First-principles data

amorphous InGaZnO4 quenched at 270 K/ps, O atom (bonded to 3 Ga at 1.85 to 1.99 Å), defect-free, quenched sample 6 by LAK on r2SCAN geometries (remark: such values missed their lab check; a learned potential made the glass) => quadrupole coupling C_Q of ¹⁷O 3.69 MHz